Computed values

crystal  symmetry  method  result
Nd3Se4  I-43d  r2SCAN+rVV10  density ρ 7.07 g/cm^3; formation energy ΔEcp relative to the most competing phases 27 meV/atom; total DOS at the Fermi energy 0.70 per eV per atom
ScNbCo2Sb2 (scandium niobium cobalt antimonide)  #122  PBE  density ρ 7.64 g/cm^3; formation energy ΔEcp relative to the most competing phases -110 meV/atom; cohesive energy (E_coh) 5.05 eV/atom
Cs2AgAu intermetallic  #166  PBE  density ρ 4.36 g/cm^3; formation energy ΔEcp relative to the most competing phases 49 meV/atom; cohesive energy (E_coh) 1.86 eV/atom
MgIrO3 (magnesium iridium oxide)  #2  r2SCAN+rVV10  density ρ 8.42 g/cm^3; cohesive energy (E_coh) 5.26 eV/atom
Cs2Co2O5 (cesium cobalt oxide)  #66  r2SCAN+rVV10  density ρ 4.44 g/cm^3; formation energy ΔEcp relative to the most competing phases 115 meV/atom; cohesive energy (E_coh) 4.21 eV/atom
In2TeO6  P321  r2SCAN+rVV10  density ρ 6.82 g/cm^3; formation energy ΔEcp relative to the most competing phases -91 meV/atom; cohesive energy (E_coh) 4.42 eV/atom
ZnMnV4O8  I-4  r2SCAN+U  density ρ 4.93 g/cm^3; formation energy ΔEcp relative to the most competing phases 3 meV/atom
BeF5Sb  #1  r2SCAN+rVV10  density ρ 3.93 g/cm^3; formation energy ΔEcp relative to the most competing phases 19 meV/atom; cohesive energy (E_coh) 4.51 eV/atom